Simulation summary

With hybrid DFT (HSE06), we obtain for the (110) facet of chalcopyrite CdSiSb2 (9.0 Å film) an ionization potential of 5.03 eV.